Calculated properties

Crystal  Space group  Theory  Energy of mixing from TiO2 and ZrO2 in the I41/amd structure [meV/atom]
ordered Zr0.75Ti0.25O2  #21  GGA-PBE  16.62